Calculated properties

Calculations on a sheet of CuI (space group P-3m1) (1 layer) with rVV10 yield a conduction band minimum below the vacuum level of 3.1 eV. In experiments on CuI (F-43m), the electron affinity is 3 eV.
Calculations on the Sc4InSnC2(11-20) surface (space group P-6m2) (6.6 Å thick layer) with vdW-DF3-opt2 (remark: doubtful: it includes the strain energy of another functional's geometry) yield an E_surf of 1.6 J/m^2.
Calculations on neutral ruthenium on the copper site (RuCu) in Ru2CoCu (space group P-6m2) (36-atom host supercell, chemical potentials taken from the elemental phases) with r²SCAN (remark: doubtful) yield an energy of formation of -0.3 eV.
With GGA-PBEsol, we obtain for CdZn3STe3 (space group Amm2) a directionally averaged hole effective mass (harmonic mean) of 0.194 m0, a Voigt–Reuss–Hill shear modulus of 22.10 GPa, an E_VRH of 58.19 GPa, a largest normal-mode wavenumber at the simulation cell's Brillouin-zone center of 272.3 1/cm, a Poisson's ratio (Voigt–Reuss–Hill average) of 0.316 and a longitudinal wave velocity of the polycrystalline aggregate of 3.851 km/s.